Calculated properties

ordered Zr0.5Ti0.5Ge0.5Si1.5 (C2, No. 5) by r2SCAN meta-GGA => volume 15.8 Å³ per atom
SnZnCuAgTe4 (I-4, No. 82) by r2SCAN meta-GGA (remark: without LO-TO splitting) => highest zone-center phonon frequency 187 cm⁻¹
KLiZnTe2 (P3m1) by DFT (PBEsol) => formation energy -0.79 eV per atom
Pt2Rh3Ca2B4 (Fmmm, No. 69) by r2SCAN meta-GGA => density of states within about 0.4 eV of the Fermi level 0.288 states/eV per atom
ZnNiLa2C (P4/mmm, No. 123) by DFT (PBEsol) => computed band gap 0.00 eV
HfZr3Pd2 (P4mm) by r2SCAN meta-GGA (remark: without LO-TO splitting) => highest zone-center phonon frequency 225 cm⁻¹
PdPtNiHf (Pmmm, No. 47), on the lattice of HfRhPtPd by DFT-LDA => net magnetic moment 0.00 μB per atom
RuNO2F6 (Cmmm, No. 65), at 6 GPa by PBEsol+SOC => largest orbital moment on one atom, in size 0.039 μB